Calculated properties

DFT-PBEsol run on Si5GeN8 (Pm) finished: formation energy per atom = -1.16 eV per atom
rev-vdW-DF2 run on MoSnS4 (P-6m2) finished: formation energy per atom = -0.49 eV per atom
DFT (LDA) run on AgAsSe2 (P4/mmm) finished: formation energy per atom = -0.05 eV per atom [measured: AgAsSe2 (phase not stated): formation enthalpy -54.4 kJ/mol (298 K, EMF)]
r2SCAN+D3(BJ)-ATM run on B2NP (P3m1) finished: formation energy per atom = 0.01 eV per atom